{"formula": "F atom adsorbed on the Ir(100) surface", "xc": "rev-vdW-DF2", "remark": "this method missed its lab check", "adsorption energy E_ads (negative = bound) [eV]": -3.89, "ΔE_form (ref. HF(g) and H₂(g)) [eV]": 0.00}